## Sr2AgO2I (R-3m)
PBEsol results
remark: without LO-TO splitting
highest phonon wavenumber at q = 0 (without LO–TO splitting): 541 cm-1

## rhombohedral Co3Ni4 (R3), +1.5% shear strain between [1-100] and [0001]
MEAM (force field) results
energy difference ΔE with respect to the unstrained lattice: 0.618 meV atom⁻¹
shear stress: 1.203 GPa

## monoclinic GaSbSe3 (Cc)
PBEsol results
mean distance between the gallium site and the 6 closest atoms: 2.867 Å

## tetragonal CoFe5Ni2Pd2 (P4/mmm), +2% biaxial strain in the (001) plane
HSE06 results
remark: doubtful: it relaxed to a cell whose proportions differ from the given one's by over 8%
calculated band-gap energy: 0.00 eV